Calculated properties

| Formula | Symmetry | Theory | ⟨q$_{Bader}$⟩(Y) [e] | ⟨q$_{Bader}$⟩(Bi) [e] | ⟨q$_{Bader}$⟩(F) [e] |
|---|---|---|---|---|---|
| YBiF$_{6}$ | Fm$\bar{3}$m | r2SCAN | 2.42 | 2.32 | -0.79 |